Calculated properties

* monoclinic C12H8MnN8 (space group P2_1): r²SCAN+rVV10 Mn 3d orbital occupancy per atom 5.2, band center ε_3d − E_VBM of occupied Mn states -1.89 eV, C 2p orbital occupancy per atom 2.4, band center ε_2p − E_VBM of occupied C states -5.91 eV, N 2p orbital occupancy per atom 3.3, band center ε_2p − E_VBM of occupied N states -5.14 eV
* monoclinic Sr5PtAg2 intermetallic (space group C2/c): r²SCAN Pt 5d orbital occupancy per atom 9.6, occupied Pt 5d band centre relative to EF -2.88 eV, Ag 4d orbital occupancy per atom 9.9, occupied Ag 4d band centre relative to EF -4.92 eV
* tetragonal CrMn2Pt9 intermetallic (space group P4/mmm): r²SCAN Cr 3d orbital occupancy per atom 4.9, occupied Cr 3d band centre relative to EF -2.21 eV, Mn 3d orbital occupancy per atom 5.5, occupied Mn 3d band centre relative to EF -2.92 eV, Pt 5d orbital occupancy per atom 9.0, occupied Pt 5d band centre relative to EF -3.56 eV
* monoclinic MnPuF6·3H2O (space group Cc): r²SCAN+U Mn 3d orbital occupancy per atom 5.1, band center ε_3d − E_VBM of occupied Mn states -1.93 eV, Pu 6d orbital occupancy per atom 1.1, band center ε_6d − E_VBM of occupied Pu states -5.20 eV, Pu 5f orbital occupancy per atom 4.5, band center ε_5f − E_VBM of occupied Pu states -2.59 eV
* triclinic C10H9BrO2 (space group P-1): r²SCAN+rVV10 Br 4p orbital occupancy per atom 5.0, band center ε_4p − E_VBM of occupied Br states -2.64 eV
* hexagonal ordered RhZn2Ge0.5Si0.5 (space group P-6m2): r²SCAN Ge 4p orbital occupancy per atom 3.3, occupied Ge 4p band centre relative to EF -3.98 eV, Si 3p orbital occupancy per atom 3.3, occupied Si 3p band centre relative to EF -3.96 eV
* Hf6Ge2B (space group P-62m): r²SCAN B 2p orbital occupancy per atom 2.6, occupied B 2p band centre relative to EF -2.45 eV
* tetragonal Zn3P2: r²SCAN Zn 3d orbital occupancy per atom 10, band center ε_3d − E_VBM of occupied Zn states -7.44 eV, P 3p orbital occupancy per atom 4.7, band center ε_3p − E_VBM of occupied P states -3.20 eV
* monoclinic Ba2In2Sn3 intermetallic (space group C2/m): r²SCAN Ba 5p orbital occupancy per atom 6.0, occupied Ba 5p band centre relative to EF -14.13 eV, In 5s orbital occupancy per atom 1.4, occupied In 5s band centre relative to EF -5.20 eV, In 5p orbital occupancy per atom 2.2, occupied In 5p band centre relative to EF -2.84 eV
* triclinic Ba2UO2(PO4)2 (space group P-1): r²SCAN P 3p orbital occupancy per atom 1.0, band center ε_3p − E_VBM of occupied P states -4.62 eV, O 2p orbital occupancy per atom 4.9, band center ε_2p − E_VBM of occupied O states -2.38 eV
* NaCa2Al4(CO3)4(OH)8Cl (space group P4/nmm): r²SCAN+rVV10 O 2p orbital occupancy per atom 5.0, band center ε_2p − E_VBM of occupied O states -2.87 eV, Cl 3p orbital occupancy per atom 5.6, band center ε_3p − E_VBM of occupied Cl states -0.57 eV
* monoclinic potassium lanthanum yttrium sulfide K3La2YS6 (space group C2/m): r²SCAN+rVV10 S 3p orbital occupancy per atom 4.9, band center ε_3p − E_VBM of occupied S states -1.08 eV
* hexagonal YPdIn intermetallic (space group P-62m): r²SCAN In 5p orbital occupancy per atom 2.3, occupied In 5p band centre relative to EF -2.31 eV
* tetragonal Zr3Al2 intermetallic (space group P4/mbm): r²SCAN Zr 4d orbital occupancy per atom 3.1, occupied Zr 4d band centre relative to EF -1.29 eV, Al 3p orbital occupancy per atom 2.3, occupied Al 3p band centre relative to EF -2.05 eV
* rhombohedral Mn2(PO4)3 (space group R-3): r²SCAN+U Mn 3d orbital occupancy per atom 4.7, occupied Mn 3d band centre relative to EF -4.22 eV, P 3p orbital occupancy per atom 1.0, occupied P 3p band centre relative to EF -5.11 eV, O 2p orbital occupancy per atom 4.9, occupied O 2p band centre relative to EF -2.94 eV
* monoclinic Au5AlSn intermetallic (space group C2/c): r²SCAN Au 5d orbital occupancy per atom 9.7, occupied Au 5d band centre relative to EF -4.70 eV, Al 3p orbital occupancy per atom 2.2, occupied Al 3p band centre relative to EF -4.17 eV, Sn 5s orbital occupancy per atom 1.6, occupied Sn 5s band centre relative to EF -7.35 eV
* monoclinic Cs2AgP2O7 (space group Cc): r²SCAN Cs 5p orbital occupancy per atom 6.0, band center ε_5p − E_VBM of occupied Cs states -6.84 eV, Ag 4d orbital occupancy per atom 9.4, band center ε_4d − E_VBM of occupied Ag states -3.04 eV, P 3p orbital occupancy per atom 1.1, band center ε_3p − E_VBM of occupied P states -5.60 eV
* Ruddlesden–Popper Sr2LaMn2O7: r²SCAN+U La 5d orbital occupancy per atom 1.1, occupied La 5d band centre relative to EF -4.24 eV, La 4f orbital occupancy per atom 0.2, occupied La 4f band centre relative to EF -3.24 eV, Mn 3d orbital occupancy per atom 4.9, occupied Mn 3d band centre relative to EF -4.76 eV
* Zr6CS3 (space group P21/c): r²SCAN Zr 4d orbital occupancy per atom 3.1, occupied Zr 4d band centre relative to EF -2.68 eV, C 2p orbital occupancy per atom 3.3, occupied C 2p band centre relative to EF -3.53 eV, S 3p orbital occupancy per atom 4.4, occupied S 3p band centre relative to EF -5.99 eV
* tetragonal Ba2Pd4Ge3Bi (space group P-4m2): r²SCAN Ba 5p orbital occupancy per atom 6.0, occupied Ba 5p band centre relative to EF -13.44 eV, Pd 4d orbital occupancy per atom 9.4, occupied Pd 4d band centre relative to EF -3.22 eV, Ge 4s orbital occupancy per atom 1.6, occupied Ge 4s band centre relative to EF -8.48 eV
* tetragonal strontium lanthanum germanide SrLaGe4 (space group I-4m2): r²SCAN La 5d orbital occupancy per atom 2.1, occupied La 5d band centre relative to EF -2.42 eV, La 4f orbital occupancy per atom 0.2, occupied La 4f band centre relative to EF -1.44 eV, Ge 4s orbital occupancy per atom 1.4, occupied Ge 4s band centre relative to EF -8.91 eV
* monoclinic Cu5O2(SeO3)2Cl2 (space group P2_1/c): r²SCAN+U O 2p orbital occupancy per atom 5.0, band center ε_2p − E_VBM of occupied O states -3.46 eV
* C7H6FNO (space group P21/c): r²SCAN+rVV10 N 2p orbital occupancy per atom 4.2, band center ε_2p − E_VBM of occupied N states -4.84 eV, F 2p orbital occupancy per atom 5.3, band center ε_2p − E_VBM of occupied F states -5.41 eV
* Cs3CoCl5 (space group I4/mcm): r²SCAN+U+rVV10 Cs 5p orbital occupancy per atom 6.0, band center ε_5p − E_VBM of occupied Cs states -6.28 eV, Co 3d orbital occupancy per atom 7.2, band center ε_3d − E_VBM of occupied Co states -2.78 eV, Cl 3p orbital occupancy per atom 5.7, band center ε_3p − E_VBM of occupied Cl states -1.36 eV